crystal & space group & case & method & density of states within about 0.2 eV of the Fermi level [states/eV per atom] \\
\hline
ZrTiTe$_4$ & P2/m & external pressure of 1.5 GPa & rVV10 & 0.400 \\